Computed values

Q: What does LAK on r2SCAN geometries give for W-doped β-Ga2O3 (C2/m, 1.67% of Ga sites substituted, 6.3×10²⁰ cm⁻³) (ordered neutral dopants, site CN = 6 (O neighbors), undoped-host lattice (r2SCAN), site sym. m, w/o SOC) (remark: not checked against measurements; dopant states pin the Fermi level, so the carrier count is an estimate)?
A: The computed mean energy of the majority-spin W d level in the gap (above the valence band edge) is 3.00 eV, the computed bottom of the majority-spin W d level in the gap (above the valence band edge) is 2.99 eV, the computed top of the majority-spin W d level in the gap (above the valence band edge) is 3.00 eV, the filling of the majority-spin W d level in the gap is 100 % and the share on W of the majority-spin W d level in the gap is 80 %.

Task: estimate the r2SCAN+rVV10//rev-vdW-DF2 result for CH4 adsorbed on Si-terminated Mo5Si3(110) (remark: the same calculation in rev-vdW-DF2 missed its lab check on binding energies).
Answer: ΔG of adsorption at 200 °C and a pressure of 10 Pa, harmonic adsorbate model 0.63 eV, ΔG of adsorption at 300 °C and a pressure of 10 Pa, harmonic adsorbate model 0.78 eV and ΔG of adsorption at 400 °C and a pressure of 10 Pa, harmonic adsorbate model 0.93 eV

Task: estimate the ωB97M-V//r2SCAN+rVV10 result for the MoO2Cl2/m-HfO2(-111) adsorption system, fluorinated surface with 18.3 fluorine atoms/nm² (molecular adsorbate, areal density 0.76 nm⁻²) (remark: not checked against measurements; the surface is metastable, as it has a lower form; a bond of the surface opens).
Answer: adsorption energy (negative if bound) -1.05 eV

Q: What does ωB97M-V give for the gas-phase reaction Zr(NMe2)3(StBu) → Zr(NMe2)3(SH) + Me2C=CH2?
A: The imaginary frequency of the transition state (absolute value) is 800 cm⁻¹, the C-H distance of the breaking bond at the TS is 1.183 Å, the S-C distance of the breaking bond at the TS is 2.980 Å and the forming S-H bond length in the transition state is 2.086 Å.

Q: What does transition-state theory on r2SCAN+rVV10 (no better than guessing on published processes) give for the initial uptake of tricarbonyl(trimethylenemethane)ruthenium after the inhibitor (dimethylamino)trimethylsilane (100 Pa; a layer with a one-molecule gap in each cell wherever it stays) on clean TiN(100) vs. a-SiO2 with 4.1 OH/nm² (under 10 Pa of precursor) (remark: this method missed its lab check on sticking probabilities; first steps on ideal surfaces, not a film's selectivity; one patch of a glass that a learned potential made; the reference surface relaxed to a lower form; the slab has a lower form; this approach missed its lab check on selectivity; uptake on SiO2 is rough)?
A: The log₁₀ of the uptake selectivity ratio, TiN(100) over SiO2, at 150 °C is 17.6.

Q: What does HSE06 on r2SCAN geometries give for an O atom (bonded to 1 In and 3 Zn; 3.69 Å from the defect) at interstitial H (charge +1; as a hydroxyl; nearest metals Zn at 2.3 Å, Zn at 2.3 Å, Zn at 2.7 Å, Zn at 2.7 Å and Ga at 2.8 Å) in amorphous oxide with a metal composition of In:Ga:Zn = 2:1:3 (remark: such values missed their lab check; a learned potential made the glass)?
A: The ¹⁷O QCC (C_Q) is 4.90 MHz.

Q: What does PBEsol + Landauer transport give for (110)-twinned MnP-type NiSi with Ni replaced by W at the twin boundary (1.47 solute atoms/nm²) (remark: the same calculation in r2SCAN missed its lab check on pure metals' clean boundaries; may not be converged)?
A: The solute-induced increase in specific grain boundary resistance is 0.39 fΩ m², the resistance-area product is 1.54 fΩ m², the mean electron reflectivity is 48.8 % and the area-normalised Landauer conductance, G/A is 0.3161 ×10¹⁵ S/m².

Q: What does ωB97X-D3(BJ) give for gaseous Al(MeCp)Me2⁻ (doublet, rearranged, anion of: dimethyl(methylcyclopentadienyl)aluminium) (remark: the ion is at best metastable)?
A: The Al partial atomic charge (Hirshfeld) is 0.18 e and the Hirshfeld Nα − Nβ for the Al atom is 0.68.

Q: What does PBEsol + defect scattering theory give for off-center N on the Si site in Ta2Si (I4/mcm) (remark: not checked against measurements; spin-orbit coupling would change it)?
A: The average residual resistivity per at.% over crystal directions, dilute limit is 39.0 μΩ cm per at.%.

Task: estimate the HSE06-D3(BJ)//r2SCAN+rVV10 result for the reaction SiHCl3(g) → SiHCl2* + Cl* (dissociative adsorption) at the two atoms of one dimer (bare Si and bare Si) on Cl-terminated Si(001)-(2×1) except at the reaction site (lateral cell area of 2.36 nm²) (remark: not checked against measurements).
Answer: adsorption energy prior to reaction, negative for binding -0.78 eV and ΔE_rxn from the separated reactants to the product -2.35 eV

Task: estimate the ωB97M-V//ωB97X-D3(BJ) result for gaseous Zr(OMe)3(CO) (name: carbonyltrimethoxozirconium) (remark: not checked against measurements).
Answer: adiabatic IP 5.43 eV

Task: estimate the r2SCAN on r2SCAN+rVV10 geometries result for a surface O atom (bonded to 3 Ti; 3.1 Å below the surface's top heavy atom; one of 6 alike) of fluorinated rutile TiO2(110) slab with 5.2 singly coordinated and 5.2 bridge-bonded F atoms per nm² of surface (remark: one of several forms of this termination; the surface is metastable, as it has a lower form).
Answer: ground-state Bader charge of O -1.15 e and Bader charge of O with the core hole (hole charge included) -0.75 e

Q: What does ωB97M-V/C-PCM//B3LYP-D4 give for SiH(OH)-Si bond hydrolysis on model Si(100) (edge of a Si10 cage, H caps, water as reactant and solvent) (direct reaction in pure water with 3 more waters included explicitly, no intermediate adduct) (remark: this method missed its lab check)?
A: The free energy of activation ΔG_act (25 °C, max. rise from reactants or any prior minimum) is 86.3 kJ/mol and the log10 of the pseudo-first-order Eyring rate constant per bond in s⁻¹ at 25 °C in pure water is -2.3.

Task: estimate the DD-PBE0 on r2SCAN geometries result for interstitial Ru in amorphous SiBCN containing 8% H (charge state 0, averaged over cells) (remark: not checked against measurements; the glass is a bond-switching model; the guest binds to a flaw of the glass in some cells; a saddle is unconfirmed; may be too low, as a lower state was found; an electronic state is unsure).
Answer: Em (10 Å, from lowest-energy site) 4.00 eV

Task: estimate the ωB97X-D3(BJ) result for the transition state for the gas-phase ligand-exchange reaction Ga(CH3)3 + SiH2Cl2 → GaH(CH3)2 + SiHCl2CH3 (on the singlet surface).
Answer: unsigned imaginary frequency νi 178 cm⁻¹, Ga–Si distance for the extra bond between the two reactants 2.61 Å, MBO of the extra Ga–Si bond between the two reactants 0.28 and total Hirshfeld charge of the reactant 1 fragment 0.14 e

Task: estimate the ωB97M-V//PBE0-D3(BJ) result for the gas-phase reaction Fe(Me-amd)2 → Fe(Me-amd) + Me-amd (Me-amd: N,N'-dimethylacetamidinato) (remark: not checked against measurements; a ground state's spin is unsure).
Answer: bond dissociation energy at 298 K (as an enthalpy) 408.3 kJ/mol, free energy change ΔG for the reaction at 298 K, 1 bar 354 kJ/mol, free energy change ΔG for the reaction at 500 K, 1 bar 315 kJ/mol and free energy change ΔG for the reaction at 700 K, 1 bar 276 kJ/mol